Calculated properties

- Cd$_{2}$Zn$_{2}$Se$_{3}$S (Fmm2, orthorhombic): PBEsol hole mass (harmonic mean over directions) 0.202 m_e, shear modulus (Hill average) 21.50 GPa, Young's modulus (Hill average) 57.69 GPa, highest zone-centre vibration of the computed cell 281.6 cm⁻¹, energy of mixing from CdZnS2 and CdZnSe2 in the P-4m2 structure 3.475 meV/atom